Computed values

According to r²SCAN, the (10-10) surface of YbAl2Ge2 (P-3m1) (ending in half a plane of Yb over AlGe) has a perpendicular relaxation of the outermost ytterbium atoms away from the slab's central plane of -0.27 angstrom. According to r²SCAN, a (110) slab of MnCo<sub>3</sub>Ga<sub>2</sub> intermetallic (Cmmm, #65) (top layer half a layer of Mn, then Co) has a direction-averaged surface stress (tensile positive) of 1.2 N/m. According to r²SCAN+rVV10, the (11-1) surface of patronite VS4 (C2/c) (ending in 2 S over S) has a perpendicular relaxation of the outermost sulfur atoms away from the slab's central plane of 0.01 angstrom. At the HSE06 level, a missing Se atom in magnesium cadmium zinc selenide MgCd<sub>2</sub>ZnSe<sub>4</sub> (I-4, #82) (remark: further charges may be stable) shows an ε(2+/0) − E<sub>v</sub> of 1.26 eV and an E<sub>c</sub> − ε(2+/0) of 0.96 eV. At the r²SCAN with HSE06 band edges level, a Cl dopant on an O site in barium bismuth oxide BaBi<sub>2</sub>O<sub>6</sub> (P-31m, #162) (in equilibrium with the phases into which the crystal would decompose) shows a formation energy at the VBM for charge state +1 of -0.40 eV. According to r²SCAN, a (100) slab of SmSF (P4/nmm, #129) (top layer SmSF, then SmSF) (remark: 4f levels left out) has a direction-averaged surface stress (tensile positive) of 0.6 N/m. According to r²SCAN, a neutral missing Ta atom in titanium tantalum carbide Ti<sub>3</sub>TaC<sub>4</sub> (Cmmm, #65) (Ta-rich) has a defect formation energy of 6.9 eV. According to HSE06, a (10-10)-oriented hexagonal Gd3MnAlS7 surface (P63, No. 173) (a half-occupied layer of Mn termination above 2 S, from the bulk band edges) has an IP of 5.6 eV. At the r²SCAN with HSE06 band edges level, a N-on-Si antisite in Ba<sub>2</sub>Si<sub>5</sub>N<sub>8</sub> (Pmn2<sub>1</sub>, #31) (site 2a at 0 0.95 0.69, in the growth that favours it most) (remark: further charges may be stable) shows a formation energy ΔE<sub>f</sub> with the Fermi level at the center of the bandgap of 8.36 eV. At the r²SCAN+rVV10 with HSE06 band edges level, an Ag dopant on a Cd site in rubidium cadmium chloride RbCdCl<sub>3</sub> (Pnma, #62) shows a zero-phonon line (ZPL) for electron capture at q = 0 of 2.99 eV, a Franck–Condon shift for electron capture at charge 0 of 1.03 eV, a mean phonon energy E<sub>ph</sub> for capture of an electron by the 0 charge state of 26 meV, a lower-bound Huang-Rhys factor for capture of an electron by the defect with charge 0 of 40.2, a classical energy barrier to non-radiative electron capture by the defect in charge state 0 of 0.94 eV and an emission peak energy for radiative electron capture in charge state 0 of 1.97 eV. According to r²SCAN with HSE06 band edges, a N dopant on an O site in orthorhombic perovskite BiInO<sub>3</sub> (Pna2<sub>1</sub>, #33) (site 4a at 0.05 0.61 0.46) (remark: further charges may be stable) has an ε(0/-) − E<sub>v</sub> of 1.14 eV and an E<sub>c</sub> − ε(0/-) of 3.04 eV. According to RPA+ on HSE06's orbitals, interstitial K diffusion in zinc-blende InP (1+ charge state) has an E<sub>m</sub> (3D) of 1.31 eV. At the r²SCAN level, a (10-10) slab of EuCo<sub>2</sub>Al<sub>9</sub> intermetallic (P6/mmm, #191) (top layer 2 Al, then Co) shows a vacuum work function of 4.1 eV. According to r²SCAN, a randomly substituted solid solution of CaZr<sub>x</sub>Rh<sub>1−x</sub>O<sub>3</sub> (x = 0.75) (Pnma, #62) has a mixing enthalpy ΔH<sub>mix</sub> of 13.7 meV/atom, a ΔH<sub>mix</sub>/[x(1 − x)] of 0.366 eV per shared site, a net spin magnetic moment per atom of 0.05 μB/atom, a density of 4.84 g/cm^3 and a unit-cell volume increase over the Vegard value of 0.1 %. At the r²SCAN with HSE06 band edges level, a missing Ca atom in minrecordite CaZn(CO<sub>3</sub>)<sub>2</sub> shows an ε(-/2-) − E<sub>v</sub> of 2.04 eV and an E<sub>c</sub> − ε(-/2-) of 4.14 eV. At the HSE06 level, the (01-12) surface of Ba2Re6S11 (R-3c) (ending in half a plane of S over BaS, from the bulk band edges) shows an IP of 4.8 eV. According to r²SCAN, a (210) slab of niobium manganese phosphide NbMnP (Pnma, #62) (top layer P, then Nb) has a direction-averaged surface stress (tensile positive) of 1.3 N/m. At the r²SCAN level, the (100) surface of Ti3P-type Nb3Si (P42/n) (ending in Nb over Si) shows a vacuum work function of 3.9 eV. At the r²SCAN+rVV10 level, a dilute F dopant on a S site in niobium palladium sulfide Nb<sub>2</sub>PdS<sub>6</sub> (C2/m, #12) shows a solution energy referenced to the solute chemical potential at saturation of 0.53 eV and a ΔV of -4.0 Å³ per solute atom. According to r²SCAN with HSE06 band edges, a F dopant on an O site in paratellurite (TeO<sub>2</sub>) has a ZPL for capture of a valence-band hole (initial charge state -1) of 2.62 eV, a reorganization energy for hole capture by the q = -1 defect of 0.96 eV, a mean phonon energy ħω for hole capture at q = -1 of 45 meV, a classical barrier for nonradiative hole capture in charge state -1 of 0.71 eV, a vertical emission energy for radiative hole capture by the -1 state of 1.65 eV and a luminescence band width at 300 K for capture of a hole by the defect with charge -1 of 0.59 eV. At the HSE06 level, AsSe<sub>2</sub> (C2/m, #12) shows a calculated single-layer band gap of 1.43 eV. According to DD-RSH-CAM, a missing Se atom in La<sub>2</sub>Ag<sub>2</sub>O<sub>2</sub>TeSe (P4mm, #99) has an ε(2+/+) − E<sub>v</sub> of 0.49 eV, an E<sub>c</sub> − ε(2+/+) of 1.88 eV, an ε(+/0) − E<sub>v</sub> of 0.63 eV, an E<sub>c</sub> − ε(+/0) of 1.74 eV, an ε(0/-) − E<sub>v</sub> of 2.24 eV and an E<sub>c</sub> − ε(0/-) of 0.12 eV. At the HSE06 level, a randomly substituted solid solution of Sc<sub>2</sub>Ge<sub>1.3</sub>Si<sub>0.7</sub>O<sub>7</sub> (C2/m, #12) shows an E<sub>g</sub> to the CB edge at Γ of 6.58 eV. According to r²SCAN, a (001) slab of SrAu<sub>2</sub>Al intermetallic (Pnma, #62) (top layer Au, then Al) has a direction-averaged surface stress (tensile positive) of 0.5 N/m. At the r²SCAN level, a randomly substituted solid solution of AgGa<sub>x</sub>Al<sub>1−x</sub>O<sub>2</sub> (x = 0.233) (R-3m, #166) shows a formation energy of -2.0 eV per atom. According to r²SCAN+rVV10 with HSE06 band edges, a F dopant on a Te site in Cu<sub>2</sub>HgSiTe<sub>3</sub>S (Cm, #8) (site 2a at 0.64 0 0.19) (remark: further charges may be stable) has an ε(+/-) − E<sub>v</sub> of 0.47 eV and an E<sub>c</sub> − ε(+/-) of 0.32 eV. In experiments on Ga (Cmce), the mean surface energy is 0.77 J/m² (293 K). According to r²SCAN, the (110) surface of Ga (Cmce) (ending in Ga over Ga) has a surface energy γ of 0.7 J/m². At the r²SCAN+rVV10 with HSE06 band edges level, an In-on-Ga antisite in AgCuInGaTe<sub>4</sub> (I-4, #82) (in the growth that favours it most) shows a formation energy ΔE<sub>f</sub> with the Fermi level at the center of the bandgap of 0.04 eV. According to r²SCAN+rVV10, a neutral missing Se atom in Mg<sub>2</sub>P<sub>2</sub>Se<sub>6</sub> (R-3, #148) (Se-rich) has an unrelaxed formation energy E<sub>f</sub> of 1.76 eV and a change in net magnetisation of 0.0 μ_B. According to r²SCAN, a (101) slab of ScZr<sub>6</sub>In intermetallic (P4/mmm, #123) (top layer half a layer of Zr, then ZrIn) has a vacuum work function of 3.5 eV. At the r²SCAN level, a (110) slab of cobalt tin boride Co<sub>3</sub>SnB (Pm-3m, #221) (top layer half a layer of Co, then CoSnB) shows a surface energy γ of 2.0 J/m². At the r²SCAN with HSE06 band edges level, a Mg dopant on an Al site in ZnAlON (Pmc2<sub>1</sub>, #26) (in equilibrium with the phases into which the crystal would decompose) (remark: further charges may be stable) shows a formation energy at the VBM for charge state 0 of 2.54 eV and a formation energy at the VBM for charge state -1 of 3.54 eV.